First-principles data

compound & space group & theory & result \\
\hline
Ba1 Na3 O8 & I4/mmm & DFT-r2SCAN & colour CIELAB (L*) 24; colour CIELAB (a*) 29; colour CIELAB (b*) 9; colour CIELAB (C*) 31 \\
Al1 Fe1 Li2 O4 & Pc & r²SCAN+U & energy above hull 34 meV/atom; density 3.15 g/cm³ \\
Bi2 Mn1 O6 Tl1 & P1 & r²SCAN+U & electron mass (at 2° from a) 0.74 m_e; electron mass (at 12° from c) 1.6 m_e; electron mass (at 12° from the normal to the ac plane) 11 m_e \\
O9 S2 Tl1 V1 & P2$_1$2$_1$2$_1$ & DFT-r2SCAN & distance to the next valence band 0.00 eV \\